DFT results

[PBEsol (partly with r²SCAN force constants) + T-matrix and Boltzmann transport] β-Ga2O3, S incorporated on the O sublattice (S_O), threefold O site, two Ga_oct neighbors, charge +2, off-center S, free-carrier scattering neglected, 1e20 cm⁻³ defects (remark: the same calculation in r2SCAN missed its lab check on dopants that give free carriers; the longest shear waves are probably too slow): avg. phonon-defect scattering rate (ΔM only, f = 1 THz) = 0.0047 ns⁻¹
[PBEsol (partly with r²SCAN force constants) + T-matrix and Boltzmann transport] rutile SnO2 in P42/mnm, La on Sn's site, charge -1, no free-carrier scattering, 1e20 defects/cm³ (remark: the same calculation in r2SCAN missed its lab check on dopants that give free carriers): avg. phonon-defect scattering rate (ΔM only, f = 1.5 THz) = 0.032 ns⁻¹, avg. phonon-defect scattering rate (ΔM only, f = 2 THz) = 0.14 ns⁻¹, avg. phonon-defect scattering rate (ΔM only, f = 3 THz) = 2.2 ns⁻¹, avg. phonon-defect scattering rate (ΔM only, f = 4 THz) = 2.2 ns⁻¹, avg. phonon-defect scattering rate (ΔM only, f = 6 THz) = 1.6 ns⁻¹, avg. phonon-defect scattering rate (ΔM only, f = 8 THz) = 3.0 ns⁻¹
[PBEsol (partly with r²SCAN force constants) + T-matrix and Boltzmann transport] 4H-SiC in P6_3mc, K incorporated on the Si sublattice (K_Si), 4H, Si(k) site, charge state +1, 2 unpaired electrons, free-carrier scattering neglected, defect concentration 1 × 10²⁰ cm⁻³ (remark: the same calculation in r2SCAN missed its lab check on dopants that give free carriers; leaves out scattering by the defect's spin or reorientation; from a small supercell, whose images affect the defect strongly): avg. phonon-defect scattering rate (ΔM only, f = 2 THz) = 0.013 ns⁻¹, avg. phonon-defect scattering rate (ΔM only, f = 3 THz) = 0.073 ns⁻¹, avg. phonon-defect scattering rate (ΔM only, f = 4 THz) = 0.26 ns⁻¹, avg. phonon-defect scattering rate (ΔM only, f = 6 THz) = 2.2 ns⁻¹, avg. phonon-defect scattering rate (ΔM only, f = 8 THz) = 17 ns⁻¹, avg. phonon-defect scattering rate (ΔM only, f = 12 THz) = 16 ns⁻¹
[HSE06 (partly with r²SCAN force constants) + T-matrix and Boltzmann transport] monoclinic HfO2 in P21/c, As on Hf's site, charge +1, no free-carrier scattering, 1e20 defects/cm³ (remark: the same calculation in r2SCAN missed its lab check on dopants that give free carriers; the host's anharmonic force constants fit less well than usual): avg. phonon-defect scattering rate (ΔM only, f = 1.5 THz) = 0.36 ns⁻¹, avg. phonon-defect scattering rate (ΔM only, f = 2 THz) = 1.2 ns⁻¹, avg. phonon-defect scattering rate (ΔM only, f = 3 THz) = 7.9 ns⁻¹, avg. phonon-defect scattering rate (ΔM only, f = 4 THz) = 29 ns⁻¹, avg. phonon-defect scattering rate (ΔM only, f = 6 THz) = 43 ns⁻¹, avg. phonon-defect scattering rate (ΔM only, f = 8 THz) = 43 ns⁻¹